Calculations on chalcopyrite CuGaTe2 (I-42d) with r²SCAN yield an elastic stiffness c33 of 78.8 GPa, an elastic stiffness c44 of 37.6 GPa and an elastic stiffness c66 of 38.0 GPa.